First-principles data

## am-HfO2 with a surface OH concentration of 6.7 per nm², surface Hf atom (bonded to 6 O, and to Cl of the adsorbate; 1.3 Å below the adsorbate-free surface's top heavy atom) beside reacted GeCl4 (split into Cl3Ge (on O) and Cl (on Hf)), coverage = 0.84/nm2
HSE06 ΔSCF on r2SCAN+rVV10 geometries results
remark: its lab check passed, but had no case like this; one small patch, and a learned potential made the glass; its calibration, in a metal, may not carry over; other products may be lower; less sure for a transition metal in a compound
EB(Hf 4f7/2) (adsorbate-free surface E_vac = 0, calibrated to one experimental line): 21.44 eV

## wurtzite zinc monoxide (space group P6_3mc), (V_O–Ag_Zn) defect complex, charge 0, spin 1/2, about Cs symmetry, nucleus: O with 4 Zn at 1.94 to 2.00 Å, 4.35 Å from the atom with the most spin, mean of 2 alike
PBEsol on HSE06 geometries results
remark: this charge is never the stable one
¹⁷O A_iso: -7.59 MHz
¹⁷O anisotropic hfi parameter (A∥ − a)/2: -3.77 MHz
eQV_zz/h at the ¹⁷O nucleus: -0.78 MHz
Voronoi spin population of the atom: 0.024 electrons